When FePdP (P-62m, hexagonal) is calculated with r2SCAN, the total magnetic moment per atom is 0.00 Bohr magnetons per atom.
We ran rev-vdW-DF2 on dithionitronium hexafluoroarsenate (C2/m, monoclinic) and found that its total magnetic moment per atom is 0.00 Bohr magnetons per atom.
When Mn2HTe (P21, monoclinic) is calculated with r2SCAN, the total magnetic moment per atom is 0.00 Bohr magnetons per atom.
When Pd3Pb2Sb (P63/mmc) is calculated with PBEsol, the total magnetic moment per atom is 0.00 Bohr magnetons per atom.
When NBrO3 (P212121) is calculated with rev-vdW-DF2, the total magnetic moment per atom is 0.00 Bohr magnetons per atom.
We ran r2SCAN on AgHg3 (P-6m2, hexagonal) and found that its total magnetic moment per atom is 0.00 Bohr magnetons per atom.
We ran r2SCAN on La2Ti5O13 (C2, monoclinic) and found that its total magnetic moment per atom is 0.00 Bohr magnetons per atom.
When Ba2SbO2(AsO4) (Cc) is calculated with HSE06, the total magnetic moment per atom is 0.00 Bohr magnetons per atom.
We ran r2SCAN+rVV10 on Sr3LaBi3 (Cc, monoclinic) and found that its total magnetic moment per atom is 0.00 Bohr magnetons per atom.
When Ag4CuI5 (I-4) is calculated with r2SCAN+rVV10, the total magnetic moment per atom is 0.00 Bohr magnetons per atom.
When BaZnSnAs (I4/mmm, tetragonal) is calculated with r2SCAN+rVV10, the total magnetic moment per atom is 0.00 Bohr magnetons per atom.
When tetragonal palladium(II) oxide is calculated with r2SCAN, the total magnetic moment per atom is 0.00 Bohr magnetons per atom.
We ran r2SCAN+rVV10 on Ge3Te4 (R-3m) and found that its total magnetic moment per atom is 0.00 Bohr magnetons per atom.
When K2ThCl6 (P-62m) is calculated with r2SCAN+rVV10, the total magnetic moment per atom is 0.00 Bohr magnetons per atom.
We ran r2SCAN+rVV10 on La2MgNS2 (P-3m1, trigonal) and found that its total magnetic moment per atom is 0.00 Bohr magnetons per atom.
When CaSnSe2 (I41/amd, tetragonal) is calculated with HSE06, the total magnetic moment per atom is 0.00 Bohr magnetons per atom.
We ran r2SCAN+U on Ag4NiCo2MnO8 (P312) (remark: the magnetic order is undecided) and found that its total magnetic moment per atom is 0.02 Bohr magnetons per atom.
We ran r2SCAN+rVV10 on Cs4Pd (P-6m2) (remark: the magnetic order is undecided) and found that its total magnetic moment per atom is 0.08 Bohr magnetons per atom.
When GaGePN4 (R3, rhombohedral) is calculated with r2SCAN, the total magnetic moment per atom is 0.00 Bohr magnetons per atom.
When Nb3Ag (Pm-3n) is calculated with r2SCAN+rVV10 (remark: the magnetic order is undecided), the total magnetic moment per atom is 0.17 Bohr magnetons per atom.
When Sn2TeS (Pmn21, orthorhombic) is calculated with r2SCAN, the total magnetic moment per atom is 0.00 Bohr magnetons per atom.
When CuNiVO4 (Cmcm) is calculated with r2SCAN, the total magnetic moment per atom is 0.00 Bohr magnetons per atom.
When Co3Si2O5Cl4 (P31m, trigonal) is calculated with r2SCAN+U+rVV10 (remark: the magnetic order is undecided), the total magnetic moment per atom is 0.64 Bohr magnetons per atom.
When LaNdRhIrO6 (R3) is calculated with r2SCAN (remark: 4f moments left out), the total magnetic moment per atom is 0.00 Bohr magnetons per atom.